DFT results

crystal; space group; method; result
VCrAlC; P-3m1; DFT (r2SCAN); "magnitude of the Cr quadrupole coupling constant 2.20 MHz; highest nuclear quadrupole resonance frequency of chromium 1.14 MHz; zz component of the Al electric-field-gradient tensor in its principal axis system -3.35 ×10²¹ V/m²; EFG asymmetry parameter η at the Al site 0.02; magnitude of the Al quadrupole coupling constant 11.9 MHz; highest nuclear quadrupole resonance frequency of aluminum 3.57 MHz"
Ba1 N3 Pu1 Sr1; No. 15; DFT (r2SCAN); "magnitude of the Sr quadrupole coupling constant 62.9 MHz; highest nuclear quadrupole resonance frequency of strontium 10.5 MHz"
La2Co3NiSi4; P-4m2; DFT (r2SCAN); "magnitude of the Ni quadrupole coupling constant 7.75 MHz; highest nuclear quadrupole resonance frequency of nickel 3.90 MHz"
C1 Co2 La2 Sn2; No. 12; DFT (r2SCAN); "magnitude of the Co quadrupole coupling constant 45.2 MHz; highest nuclear quadrupole resonance frequency of cobalt 9.63 MHz; zz component of the Sn electric-field-gradient tensor in its principal axis system 15.2 ×10²¹ V/m²; EFG asymmetry parameter η at the Sn site 0.74; zz component of the C electric-field-gradient tensor in its principal axis system -3.58 ×10²¹ V/m²; EFG asymmetry parameter η at the C site 0.12"
dolomite CaMg(CO3)2; -; DFT (r2SCAN); "magnitude of the O quadrupole coupling constant 7.64 MHz; highest nuclear quadrupole resonance frequency of oxygen 2.04 MHz"
Co1 Mn1 Zn4; No. 12; DFT (r2SCAN); "magnitude of the Co quadrupole coupling constant 16.3 MHz; highest nuclear quadrupole resonance frequency of cobalt 3.42 MHz"
ScTi2Al2; P4/mbm; DFT (r2SCAN); "magnitude of the Ti quadrupole coupling constant 30.4 MHz; highest nuclear quadrupole resonance frequency of titanium 6.48 MHz; zz component of the Al electric-field-gradient tensor in its principal axis system 1.96 ×10²¹ V/m²; EFG asymmetry parameter η at the Al site 0.05; magnitude of the Al quadrupole coupling constant 6.95 MHz; highest nuclear quadrupole resonance frequency of aluminum 2.08 MHz"
TaNbB4; Immm; DFT (r2SCAN); "magnitude of the Nb quadrupole coupling constant 34.4 MHz; highest nuclear quadrupole resonance frequency of niobium 5.74 MHz; zz component of the B electric-field-gradient tensor in its principal axis system 0.05 ×10²¹ V/m²; EFG asymmetry parameter η at the B site 0.07; magnitude of the B quadrupole coupling constant 0.049 MHz; highest nuclear quadrupole resonance frequency of boron 0.024 MHz"
Mo1 O12 P3 Ti1 Zn1; No. 161; r²SCAN+U; "magnitude of the Ti quadrupole coupling constant 1.10 MHz; highest nuclear quadrupole resonance frequency of titanium 0.236 MHz; zz component of the Mo electric-field-gradient tensor in its principal axis system 2.32 ×10²¹ V/m²; EFG asymmetry parameter η at the Mo site 0.00; magnitude of the Mo quadrupole coupling constant 1.24 MHz; highest nuclear quadrupole resonance frequency of molybdenum 0.371 MHz"
C10H7ClO; Pna21; r²SCAN+rVV10; "magnitude of the Cl quadrupole coupling constant 68.5 MHz; highest nuclear quadrupole resonance frequency of chlorine 34.3 MHz"
Ba1 Cl8 Na2 Np1; No. 10; r²SCAN+U; "magnitude of the Ba quadrupole coupling constant 85.4 MHz; highest nuclear quadrupole resonance frequency of barium 46.3 MHz"
Ga4 Ni4 Sr3; No. 217; DFT (r2SCAN); "magnitude of the Ni quadrupole coupling constant 1.75 MHz; highest nuclear quadrupole resonance frequency of nickel 0.874 MHz; zz component of the Ga electric-field-gradient tensor in its principal axis system -9.10 ×10²¹ V/m²; EFG asymmetry parameter η at the Ga site 0.00; magnitude of the Ga quadrupole coupling constant 37.6 MHz; highest nuclear quadrupole resonance frequency of gallium 18.8 MHz"
F1 Ga1 O1; No. 70; DFT (r2SCAN); "magnitude of the O quadrupole coupling constant 0.286 MHz; highest nuclear quadrupole resonance frequency of oxygen 0.086 MHz; zz component of the F electric-field-gradient tensor in its principal axis system 14.7 ×10²¹ V/m²; EFG asymmetry parameter η at the F site 0.09"
B4 Ca1 Co4 La1; No. 123; DFT (r2SCAN); "magnitude of the La quadrupole coupling constant 125 MHz; highest nuclear quadrupole resonance frequency of lanthanum 26.7 MHz; zz component of the Co electric-field-gradient tensor in its principal axis system 2.29 ×10²¹ V/m²; EFG asymmetry parameter η at the Co site 0.23; magnitude of the Co quadrupole coupling constant 23.2 MHz; highest nuclear quadrupole resonance frequency of cobalt 4.95 MHz"
C5H5Br3GaN; No. 14; r²SCAN+rVV10; "magnitude of the Ga quadrupole coupling constant 3.00 MHz; highest nuclear quadrupole resonance frequency of gallium 1.53 MHz"
N1 V1; No. 109; DFT (r2SCAN); "magnitude of the N quadrupole coupling constant 0.341 MHz; highest nuclear quadrupole resonance frequency of nitrogen 0.289 MHz"